First-principles data

Crystal & Case & Method & Remark & Shortest bond length Hf-O [Å] & Longest bond length Hf-O [Å] & Bond length Hf-N (to the adsorbate) [Å] \\
\hline
hydroxylated monoclinic HfO2(-111), with 2.3 terminal OH, 2.3 bridging OH and 2.3 H2O per nm² & surface Hf atom (bonded to 6 O, and to N of the adsorbate; 1.9 Å below the adsorbate-free surface's top heavy atom) beside reacted Sn(NMe2)4 (turned into C8H25N4Sn (with H from the slab, on Hf and O)), coverage 0.76 per nm² & r2SCAN+rVV10 & other products may be lower & 2.05 & 2.19 & 2.48 \\